{"formula": "vacancy on the C site near the interface of SiO2 on the polar faces of 4H-polytype SiC, model 3", "case": "5.8 Å from interface 2 toward the 4H-SiC bulk, C face (000-1) of 4H-SiC in contact with SiO2, Si-coordinated site, CN = 4", "xc": "HSE06", "remark": "one site in one model; a metastable level; this method missed its lab check; includes rebonding", "E_opt(-1 → -2) above E_V of 4H-SiC [eV]": 3.58, "reorganization energy in the final charge state, q = -1 → -2 [eV]": 0.83, "E_opt(-2 → -1) above E_V of 4H-SiC [eV]": 2.17, "reorganization energy in the final charge state, q = -2 → -1 [eV]": 0.58, "mass-weighted distortion ΔQ (-1/-2) [amu^½ Å]": 3.0}